formula & symmetry & case & measured & method & result \\
\hline
MoZrHfTe$_6$ & P3m1 & - & - & r2SCAN-L & DOS within ~0.2 eV of E$_F$ 0.405 states/eV per atom \\
CoZr$_2$Ge & P2$_1$/m & - & - & vdW-DF3-opt2 & DOS within ~0.2 eV of E$_F$ 0.954 states/eV per atom \\
AlIn$_3$N$_2$As$_2$ & Cm & - & - & HSE06 & DOS within ~0.2 eV of E$_F$ 0.090 states/eV per atom \\
trimanganese silicide & P6$_3$/mmc & spins up-up-down & Mn3Si (Heusler type, Fm-3m): ordered moment 0.2 μB (for Mn, Mn II site, approximate) & HSE06 & DOS within ~0.2 eV of E$_F$ 0.294 states/eV per atom; spin polarisation in the vicinity of the Fermi level -10.31 %; largest local magnetic moment (spin contribution) 3.426 Bohr magnetons \\
RhPt$_3$Nb$_4$ & Pmmm & - & - & SCAN+rVV10 & DOS within ~0.2 eV of E$_F$ 0.561 states/eV per atom \\
Ni$_2$Nb$_3$ & P6$_3$/mmc & +3.38% shear strain between [11-20] and [0001] & - & r2SCAN+rVV10 & DOS within ~0.2 eV of E$_F$ 1.108 states/eV per atom; strain energy E$_s$ 4.428 meV/atom; σ$_{shear}$ 2.522 GPa \\
Al$_5$Ni$_3$PtRu & P4mm & - & - & HSE06 & DOS within ~0.2 eV of E$_F$ 0.229 states/eV per atom \\
Rb$_{2}$MoBr$_{5}$I & I4mm & - & - & PBEsol & DOS within ~0.2 eV of E$_F$ 0.580 states/eV per atom; spin polarisation in the vicinity of the Fermi level 100 %; largest local magnetic moment (spin contribution) 1.600 Bohr magnetons \\